{"formula": "triclinic Br2 I1 O1 V1", "sg": "P-1", "xc": "r²SCAN+rVV10", "calculated least direct gap [eV]": 0.50, "calculated band gap with spin-orbit coupling [eV]": 0.49}
{"formula": "trigonal Br6 La1 Sn1 Tl1", "sg": "P-31c", "xc": "HSE06", "calculated least direct gap [eV]": 3.85, "calculated band gap with spin-orbit coupling [eV]": 3.48, "calculated least direct gap with spin-orbit coupling [eV]": 3.52}
{"formula": "monoclinic In1 Se3 V1", "sg": "P21/m", "xc": "HSE06", "calculated least direct gap [eV]": 1.16}
{"formula": "Ag2CuPS4", "sg": "I-4", "xc": "GW (G₀W₀@r²SCAN)", "calculated least direct gap [eV]": 2.47, "calculated band gap with spin-orbit coupling [eV]": 2.36, "calculated least direct gap with spin-orbit coupling [eV]": 2.44}
{"formula": "CaCoO(AsO4)", "sg": "P212121", "xc": "HSE06", "calculated least direct gap [eV]": 3.13}
{"formula": "sulvanite Cu3NbS4", "case": "r2SCAN-optimized structure", "xc": "G₀W₀@HSE06", "calculated least direct gap [eV]": 3.51}
{"formula": "hexagonal La2O2S", "sg": "P-3m1", "case": "on the r2SCAN structure", "xc": "G₀W₀@r²SCAN, plus r²SCAN's shift by spin-orbit coupling", "calculated least direct gap [eV]": 4.88}
{"formula": "RuSe2", "sg": "Pa-3", "case": "on the r2SCAN structure", "xc": "G₀W₀@HSE06", "calculated least direct gap [eV]": 1.24}